Computed values

Compound & Space group & System & Method & Remark & Fermi contact term for ³⁵Cl [MHz] & Anisotropic ³⁵Cl hyperfine parameter b (A∥ = a + 2b) [MHz] \\
\hline
4H-silicon carbide & P6_3mc & complex of a substitutional Cl impurity at the C site and a substitutional vanadium impurity at the Si site, 4H polytype, charge +2, spin 1, on the quasi-cubic site of C and the quasi-cubic site of Si, about C3v symmetry, nucleus: Cl with 3 Si at 2.29 Å and 1 V at 2.35 Å, part of the defect, 2.35 Å from the atom with the most spin & PBEsol on HSE06 geometries & the isotropic part lacks core polarization; in a test radical the isotropic part was over 25% off the all-electron value & -7.36 & -0.58 \\